Simulation summary

With r²SCAN-L, we obtain for the (10-10) surface plane of Na3Ba3PBi2 in P-62m, No. 189 (21.7 Å film) a valence band maximum below the vacuum level of 2.9 eV. Calculations on the (11-20) surface plane of hexagonal La2O2S (6.0 Å film) with DFT-r2SCAN yield a valence band maximum below the vacuum level of 4.1 eV. With rMS-RPBEl, we obtain for the (010) surface plane of In3AsS3 in Cm, No. 8 (10.1 Å film) a valence band maximum below the vacuum level of 5.6 eV. With HISS, we obtain for the (11-20) surface of KGdS2 in R-3m (4.0 Å film) a valence band maximum below the vacuum level of 6.0 eV. With HISS, we obtain for the (11-20) surface of CaCdPH in P63mc (10.5 Å film) a valence band maximum below the vacuum level of 4.9 eV. With BEEF-vdW, we obtain for the (100) surface of InGa3Al2P6 in C2 (5.9 Å film) a valence band maximum below the vacuum level of 5.8 eV. With r²SCAN+rVV10, we obtain for an ultrathin sheet of SnGeSTe in Pm, No. 6 (2 layers) (remark: doubtful) a valence band maximum below the vacuum level of 5.1 eV. Calculations on the (100) surface plane of MgAl2GeN4 in I-42m, No. 121 (4.5 Å film) with DFT-HSE06 yield a valence band maximum below the vacuum level of 6.3 eV. With DFT-HSE06, we obtain for the (100) surface plane of Na3AuO2 in P4_2/mnm, No. 136 (4.8 Å film) a valence band maximum below the vacuum level of 4.0 eV. With DFT-HSE06, we obtain for the (100) surface plane of CuAsSe2 in Pna2_1, No. 33 (3.8 Å film) a valence band maximum below the vacuum level of 5.8 eV. Calculations on the (010) surface plane of Co2P2O7 in P2_1/c, No. 14 (9.7 Å film) with DFT-HSE06 (remark: not the ground state) yield a valence band maximum below the vacuum level of 7.7 eV. With DFT-PBEsol, we obtain for the (100) surface plane of BiInO3 in Pna2_1, No. 33 (11.9 Å film) a valence band maximum below the vacuum level of 6.0 eV. Calculations on the (11-20) surface plane of CdZn3Se3Te in P3m1, No. 156 (8.2 Å film) with DFT-HSE06 yield a valence band maximum below the vacuum level of 6.0 eV. Calculations on the (010) surface plane of RaAg2SnS4 in I222, No. 23 (3.6 Å film) with DFT-PBEsol yield a valence band maximum below the vacuum level of 5.8 eV. Calculations on the (100) surface plane of Cd3SnSe4 in I-42m, No. 121 (12.5 Å film) with r²SCAN+D3(BJ) yield a valence band maximum below the vacuum level of 5.5 eV. Calculations on the (100) surface plane of Sr2In2O5 in C2/m, No. 12 (14.4 Å film) with DFT-PBEsol yield a valence band maximum below the vacuum level of 4.1 eV. With DFT-HSE06, we obtain for the (110) surface plane of CoPS in Pmn2_1, No. 31 (13.3 Å film) a valence band maximum below the vacuum level of 5.6 eV. Calculations on the (001) surface plane of HfSn2SiO8 in Immm, No. 71 (10.0 Å film) with HSE03 yield a valence band maximum below the vacuum level of 7.7 eV. With DFT (LDA), we obtain for a (110) thin film of ordered Rb0.2K0.8F (about 11 Å thick ({321} on the underlying cubic axes)) a valence band maximum below the vacuum level of 5.7 eV. With DFT-r2SCAN, we obtain for the (010) surface plane of InAl4As3Sb2 in Cm, No. 8 (4.2 Å film) a valence band maximum below the vacuum level of 5.6 eV. Calculations on the (11-20) surface plane of PbSe in P6_3/mmc, No. 194 (8.4 Å film) with DFT-PBEsol yield a valence band maximum below the vacuum level of 4.5 eV. Calculations on the (11-20) surface plane of KTlO2 in R-3m, No. 166 (6.9 Å film) with DFT (LDA) yield a valence band maximum below the vacuum level of 5.0 eV. Calculations on an ultrathin sheet of ScBi4SbTe9 in Cm, No. 8 (1 layer) with rVV10 (remark: doubtful) yield a valence band maximum below the vacuum level of 5.5 eV. With DFT (LDA), we obtain for the (110) surface of LiAlTe2 in I-42d (11.2 Å film) a valence band maximum below the vacuum level of 5.9 eV. Calculations on the (010) surface plane of SnGeSeTe in R3m, No. 160 (8.3 Å film) with DFT-PBEsol yield a valence band maximum below the vacuum level of 4.7 eV. Calculations on the (001) surface plane of Ba2PbF6 in Immm, No. 71 (19.2 Å film) with DFT-HSE06 yield a valence band maximum below the vacuum level of 6.1 eV. With HISS, we obtain for the (010) surface plane of In5N2P3 in Cm, No. 8 (7.8 Å film) a valence band maximum below the vacuum level of 6.0 eV. With DFT (LDA), we obtain for the (100) surface plane of In5PAs2Sb2 in I-4m2, No. 119 (8.8 Å film) a valence band maximum below the vacuum level of 4.7 eV. With DFT-r2SCAN, we obtain for the (010) surface plane of In4GaPSb4 in Cm, No. 8 (8.9 Å film) a valence band maximum below the vacuum level of 4.9 eV. Calculations on the (001) surface plane of LaSe2 in P2_1/c, No. 14 (12.6 Å film) with DFT (LDA) yield a valence band maximum below the vacuum level of 4.9 eV. With DFT-HSE06, we obtain for the (11-20) surface plane of RbAlSbH in R3m, No. 160 (17.5 Å film) a valence band maximum below the vacuum level of 4.0 eV. Calculations on the (11-20) surface plane of CaAl2Si2-type BaMg2As2 (6.7 Å film) with r²SCAN+rVV10 yield a valence band maximum below the vacuum level of 4.0 eV.